[PBE0-D3(BJ)] gas-phase reaction RhCp(CO)(PF3) → RhCp(PF3) + CO: r(Rh-C), leaving ligand, reactant geometry = 1.845 angstrom, total Wiberg-Mayer bond order to the leaving ligand = 1.04, relaxed force constant (1/compliance constant) of the scissile bond = 343 N/m, atoms-in-molecules (AIM) charge on the leaving ligand in the reactant = -0.15 e, electronic bond dissociation energy without fragment relaxation = 265 kJ mol⁻¹
[PBE0-D3(BJ)] the gas-phase reaction RhCp(CO)(N2) → RhCp(N2) + CO: r(Rh-C), leaving ligand, reactant geometry = 1.838 angstrom, total Wiberg-Mayer bond order to the leaving ligand = 1.08, relaxed force constant (1/compliance constant) of the scissile bond = 336 N/m, atoms-in-molecules (AIM) charge on the leaving ligand in the reactant = -0.17 e, electronic bond dissociation energy without fragment relaxation = 245 kJ mol⁻¹